r²SCAN+rVV10 on rev-vdW-DF2 geometries predicts that an ordered monolayer of the aminosilane C10H17NSi (O-H* + R-SiMe2(NMe2) → O-SiMe2R* + HNMe2, R = phenyl) on hydroxylated α-Al2O3(0001), with 15.3 bridging OH per nm² (2.04 molecules per nm², 2 per cell) (remark: not checked against measurements) has a reaction energy per molecule relative to the uncoated surface and gas-phase molecules (negative = favorable) of -0.76 eV.